* fluorinated m-HfO$_{2}$($\bar{1}$11) at a coverage of 18.3 F atoms nm⁻², F atom (bonded to Si; one of 3 alike) of intact adsorbed SiF4, adsorbed at an areal density of 0.76/nm²: HSE06 ΔSCF on r²SCAN+rVV10 geometries (remark: not checked against measurements; the surface is metastable, as it has a lower form) E$_{B}$(F 1s) − E$_{B}$(F 1s, F bonded to Si in SiF$_{4}$ gas) -0.40 eV